Computed values

## YZr2Ga9 (P4/mmm)
r2SCAN meta-GGA results
shear modulus: 39.5 GPa
Young's modulus E: 104 GPa
negative ratio of transverse to axial strain: 0.31
density: 7.03 g/cm3
incompressibility K: 93.2 GPa
elastic anisotropy (universal index): 0.01

## K3Pb2NpTe6 (C2/m, no. 12)
r²SCAN+rVV10 results
V/N: 36.6 A^3/atom

## SrNiCuSi (P-6m2, no. 187)
r2SCAN meta-GGA results
principal component of the electric field gradient at the nickel site: 4.76 ×10²¹ V/m²
η of the EFG at Ni: 0.00
abs(C_Q) for Ni: 18.7 MHz
highest pure quadrupole resonance frequency of nickel: 9.33 MHz
principal component of the electric field gradient at the copper site: 7.66 ×10²¹ V/m²
η of the EFG at Cu: 0.00

## Mg5Au2Bi2 (Cmce)
r2SCAN meta-GGA results
lightness (L*): 87
color coordinate a*: -2
CIE 1976 b* coordinate: 0.00
C*_ab: 2

## PdPS4 (P-1, no. 2)
r²SCAN+rVV10 results
stiffness coefficient c11: 16.0 GPa
stiffness coefficient c12: 12.8 GPa
stiffness coefficient c13: 11.3 GPa
stiffness coefficient c22: 31.1 GPa
stiffness coefficient c23: 15.2 GPa
stiffness coefficient c33: 22.2 GPa

## CrSnSe3 (R-3, no. 148)
r²SCAN+rVV10 results
minimum tin–selenium bond distance d_min: 2.57 Å
minimum chromium–selenium bond distance d_min: 2.58 Å

## BaTi4Se8 (R-3m, no. 166)
r²SCAN+rVV10 results
Ba-5d N(E_F) per eV per Ba atom: 0.091
Ti-3d N(E_F) per eV per Ti atom: 1.51
Se-4p N(E_F) per eV per Se atom: 0.10

## Ni2Sb3Te (Pm, no. 6)
r2SCAN meta-GGA results
remark: metallic, and in good metals electrons carry most of the heat
ratio of bulk to shear moduli (K/G): 2.01
v_l: 4.41 km s⁻¹
v_t: 2.41 km s⁻¹
average speed of sound: 2.69 km s⁻¹
θ_Debye: 288 K
minimum lattice thermal conductivity: 0.66 W/(m·K)

## V6SnSi (Pm-3, no. 200)
r2SCAN meta-GGA results
average spin moment m_s per V site including the moments it induces: 0.23 Bohr magnetons

## Y2RhCuGa4 (Amm2, no. 38)
r2SCAN meta-GGA results
unscreened plasma frequency: 3.78 eV
rms band velocity at the Fermi level: 5.06 ×10⁵ m/s
ρ_0 × λ: 18.5 ×10⁻¹⁶ Ω m²
min. plasma freq.: 2.97 eV
largest principal plasma frequency: 4.72 eV
best-axis ρλ: 12.2 ×10⁻¹⁶ Ω m²

## TlNiAsBr6 (P312)
HSE06 hybrid DFT results
computed energy band gap: 2.84 eV

## CsSnSe3 (P-1, no. 2)
GW (G0W0@r²SCAN) results
computed energy band gap: 2.23 eV

## Y3RhIr2 (Cmmm, no. 65)
r2SCAN meta-GGA results
V/N: 19.9 A^3/atom

## NiTiWO6 (P-31c, no. 163)
r²SCAN+U shifted to the HSE06 gap results
long-wavelength limit of the optical refractive index n_∞: 2.34
high-frequency dielectric constant ε_∞: 5.48
589 nm refractive index: 2.44
Δn (long-wavelength limit): 0.190
birefringence at 589 nm: 0.211
Abbe number: 17

## C10H18N4O6 (P-1, no. 2)
r²SCAN+rVV10 results
minimum hydrogen–nitrogen bond distance d_min: 1.01 Å
minimum hydrogen–oxygen bond distance d_min: 1.03 Å
minimum carbon–hydrogen bond distance d_min: 1.09 Å
minimum carbon–oxygen bond distance d_min: 1.23 Å

## Ta4ZnC2As (P-6m2, no. 187)
r2SCAN meta-GGA results
principal component of the electric field gradient at the arsenic site: -0.16 ×10²¹ V/m²
η of the EFG at As: 0.00
abs(C_Q) for As: 1.18 MHz
highest pure quadrupole resonance frequency of arsenic: 0.592 MHz